Computed values

SbAsP2Se6 in P1, No. 1
functional: vdW-DF-cx
theoretical density: 4.94 g/cm3
energy above the lowest-energy combination of other phases: 31 meV/atom

ThGeO4 in I4_1/a, No. 88
functional: r2SCAN+rVV10
theoretical density: 8.05 g/cm3
energy above the lowest-energy combination of other phases: 1 meV/atom
cohesion energy: 6.72 eV atom⁻¹
experiment: density 8.05 g/cm³ (scheelite (α), X-ray density)